## HgF2 (Fm-3m)
PBE results
formation energy: -1.4 eV atom⁻¹
observed: formation enthalpy = -422.6 kJ/mol, or -1.46 eV/atom (cubic, 298 K)